PBE0-D3(BJ)//ωB97X-D3(BJ) run on gas-phase reaction Hf(MeCp)2(CH3)2 + cyclo[NHSiH2NHSiH2] → Hf(NHSiH2NHSiH2(cyclo[C(CH3)CHCHCHCH]))(MeCp)(CH3)2, second reactant: a molecular model of a silazane ring of two Si; surface modeled: silicon nitride (remark: not checked against measurements; the new group bends back onto the metal, which a surface may not allow; a structure keeps a stray imaginary mode) finished: reaction enthalpy ΔH_r (298 K) = 9.3 kJ/mol
PW6B95-D3(BJ)//ωB97X-D3(BJ) run on gas-phase ligand exchange Al(CH3CH(CH3)O)(CH3)2 + SiCl(CH3)3 → Al(CH3)2Cl + Si(CH3)3(OCH(CH3)2) (remark: not checked against measurements) finished: reaction enthalpy ΔH_r (298 K) = -22.4 kJ/mol
PBE0-D3(BJ)//ωB97X-D3(BJ) run on gas-phase formation of GeCl3OCH2CH3 and HCl from GeCl4 and CH3CH2OH by protonolysis finished: reaction enthalpy ΔH_r (298 K) = 18.9 kJ/mol
r2SCAN-D4//ωB97X-D3(BJ) run on NbBr5 + SiH(CH3)3 → NbHBr4 + SiBr(CH3)3 (gas-phase ligand exchange) (remark: not checked against measurements) finished: reaction enthalpy ΔH_r (298 K) = -6.1 kJ/mol
r2SCAN-D4//ωB97X-D3(BJ) run on the gas-phase abstraction HfF4 + SiCl3 → HfF3 + SiCl3F (remark: the same calculation in ωB97M-V missed its lab check on transition metals' reaction enthalpies; strong spin-orbit coupling is left out) finished: reaction enthalpy ΔH_r (298 K) = 27.7 kJ/mol
r2SCAN-D4//ωB97X-D3(BJ) run on insertion channel of the gas-phase SiF2 + RuOF4 reaction leading to RuO(SiF3)F3 (remark: the same calculation in ωB97M-V missed its lab check on transition metals' reaction enthalpies; a species has a lower, rearranged form) finished: reaction enthalpy ΔH_r (298 K) = -351.0 kJ/mol
CCSD(T)//ωB97X-D3(BJ) run on the gas-phase ligand exchange Pt(CH3)F5 + Al(CH3)3 → Pt(CH3)2F4 + Al(CH3)2F (remark: not checked against measurements; a large T1 diagnostic; a species has a lower, rearranged form; strong spin-orbit coupling is left out; a species is a high-lying triplet, not what would really form) finished: reaction enthalpy ΔH_r (298 K) = -452.6 kJ/mol
r2SCAN-D4//ωB97X-D3(BJ) run on gas-phase formation of SiF3NHC(CH3)3 and HF from SiF4 and (CH3)3CNH2 by protonolysis finished: reaction enthalpy ΔH_r (298 K) = 65.7 kJ/mol
r2SCAN-D4//ωB97X-D3(BJ) run on gas-phase reaction between VOCl3 and SiCl3 yielding VOCl2 and SiCl4 by abstraction (remark: the same calculation in ωB97M-V missed its lab check on transition metals' reaction enthalpies) finished: reaction enthalpy ΔH_r (298 K) = -90.6 kJ/mol
r2SCAN-D4//ωB97X-D3(BJ) run on vapor-phase protolysis CpRh(CH2=CH2)2 + CH3SH → Rh(C2H4)2(CH3S) + CpH (remark: the same calculation in ωB97M-V missed its lab check on transition metals' reaction enthalpies) finished: reaction enthalpy ΔH_r (298 K) = 108.0 kJ/mol
PBE0-D3(BJ)//ωB97X-D3(BJ) run on the gas-phase protolysis Al(C2H5)F2 + HF → AlF3 + C2H6 finished: reaction enthalpy ΔH_r (298 K) = -161.2 kJ/mol
PBE0-D3(BJ)//ωB97X-D3(BJ) run on the gas-phase protolysis NbCl5 + HBr → NbBrCl4 + HCl (remark: the same calculation in ωB97M-V missed its lab check on transition metals' reaction enthalpies) finished: reaction enthalpy ΔH_r (298 K) = -2.1 kJ/mol
ωB97M(2)//PBE0-D3(BJ) run on gas-phase reaction CH2CNCCH → CHCNC + CH2 (remark: not checked against measurements) finished: heat of reaction, ΔH, at 298 K = 396.5 kJ/mol
PW6B95-D3(BJ)//ωB97X-D3(BJ) run on gas-phase abstraction Rh(EtCp)(CO)2 + Cl → Rh(cyclo[C(CH2CH2)CHCHCHCH])(CO)2 + HCl (remark: the same calculation in ωB97M-V missed its lab check on transition metals' reaction enthalpies) finished: reaction enthalpy ΔH_r (298 K) = -8.1 kJ/mol
ωB97M-V//ωB97X-D3(BJ) run on addition reaction RuOF4 + NH3 → Ru(NH2)(OH)F4 in the gas phase (remark: not checked against measurements; spin-contaminated) finished: reaction enthalpy ΔH_r (298 K) = -27.3 kJ/mol, Δ_rG(100 °C, 1 bar) = 12.1 kJ/mol, Δ_rG(200 °C, 1 bar) = 22.6 kJ/mol, Δ_rG(300 °C, 1 bar) = 32.6 kJ/mol, Δ_rG(400 °C, 1 bar) = 42.4 kJ/mol
ωB97M-V//ωB97X-D3(BJ) run on the gas-phase protolysis MoO2(acac)2 + HI → MoO2(acac)I + Hacac, Hacac: acetylacetone (enol), acac: acetylacetonate (remark: this method missed its lab check on transition metals' reaction enthalpies) finished: reaction enthalpy ΔH_r (298 K) = 21.2 kJ/mol, Δ_rG(100 °C, 1 bar) = 1.6 kJ/mol, Δ_rG(200 °C, 1 bar) = -3.7 kJ/mol, Δ_rG(300 °C, 1 bar) = -8.8 kJ/mol, Δ_rG(400 °C, 1 bar) = -13.7 kJ/mol
PBE0-D3(BJ)//ωB97X-D3(BJ) run on gas-phase formation of TiH2I2 and HI from TiHI3 and H2 by protonolysis (remark: the same calculation in ωB97M-V missed its lab check on transition metals' reaction enthalpies) finished: reaction enthalpy ΔH_r (298 K) = 181.4 kJ/mol
PBE0-D3(BJ)//ωB97X-D3(BJ) run on gas-phase formation of InBrF2 and HF from InF3 and HBr by protonolysis finished: reaction enthalpy ΔH_r (298 K) = -85.8 kJ/mol
ωB97M-V//ωB97X-D3(BJ) run on gas-phase formation of SiH2IOOH and HI from SiH2I2 and H2O2 by protonolysis finished: reaction enthalpy ΔH_r (298 K) = -15.2 kJ/mol, Δ_rG(100 °C, 1 bar) = -12.0 kJ/mol, Δ_rG(200 °C, 1 bar) = -11.4 kJ/mol, Δ_rG(300 °C, 1 bar) = -10.9 kJ/mol, Δ_rG(400 °C, 1 bar) = -10.5 kJ/mol
CCSD(T)//ωB97X-D3(BJ) run on gas-phase formation of IrF4I2 and HF from IrF5I and HI by protonolysis (remark: the same calculation in ωB97M-V missed its lab check on transition metals' reaction enthalpies; a species has a lower, rearranged form; strong spin-orbit coupling is left out) finished: reaction enthalpy ΔH_r (298 K) = -101.1 kJ/mol